r2SCAN run on Al₃PAs₂ (#119), at 1 GPa (remark: doubtful: two programs disagree under PBEsol) finished: κ_L along the c axis at room temperature = 48.10 W/m·K